r2SCAN meta-GGA predicts that an O atom (bonded to 1 In, 1 Ga and 1 Zn; 2.85 Å from the defect) at an O vacancy holding one H (charge +1; as H on metal; the missing O was bonded to 1 In and 2 Ga; nearest metals Ga at 1.7 Å, In at 2.2 Å, Ga at 2.5 Å, Zn at 3.0 Å and Ga at 3.5 Å) in amorphous InGaZnO4 with a low mass density of 5.53 g cm⁻³ (remark: such values missed their lab check; a learned potential made the glass) has a ¹⁷O quadrupolar coupling constant C_Q of -4.39 MHz and a quadrupolar asymmetry of 0.67.